formula; system; theory; remark; maximum possible log10 k∞ at 200 °C, k∞ in s⁻¹; maximum possible log10 k∞ at 300 °C, k∞ in s⁻¹; maximum possible log10 k∞ at 400 °C, k∞ in s⁻¹
gas-phase reaction Ti(tBu)4 → Ti(tBu)3 + tBu; -; a collision-limit estimate on ωB97M-V//PBE0-D3(BJ); not checked against measurements; 0.3; 4.0; 6.5
gas-phase reaction Ge(nBu)Cl3 → GeCl3 + nBu; -; a collision-limit estimate on r²SCAN-D4//PBE0-D3(BJ); not checked against measurements; -11.7; -6.1; -2.1
gas-phase reaction TeH → Te + H; -; a collision-limit estimate on PBE0-D3(BJ); "not checked against measurements; spin-orbit coupling is treated only roughly"; -14.8; -9.6; -5.9
gas-phase reaction BCl2(NHiPr) → BCl2 + NHiPr; -; a collision-limit estimate on ωB97M-V//PBE0-D3(BJ); not checked against measurements; -41.4; -30.6; -23.1
gas-phase reaction HfCl3(hmds) → HfCl3 + hmds; hmds: bis(trimethylsilyl)amido; a collision-limit estimate on CCSD(T)//PBE0-D3(BJ); not checked against measurements; -33.1; -23.7; -17.1
gas-phase reaction WO2Cl2 → WO2Cl + Cl; -; a collision-limit estimate on CCSD(T)//PBE0-D3(BJ); not checked against measurements; -30.8; -22.4; -16.5
the gas-phase reaction Mo(thd)3 → Mo(thd)2 + thd; thd: 2,2,6,6-tetramethyl-3,5-heptanedionato; a collision-limit estimate on PBE0-D3(BJ); not checked against measurements; -23.5; -15.6; -10.0
gas-phase reaction Ag(hfac)(PEt3) → Ag(hfac) + PEt3; hfac: hexafluoroacetylacetonato; a collision-limit estimate on ωB97M(2)//PBE0-D3(BJ); not checked against measurements; -1.7; 1.9; 4.5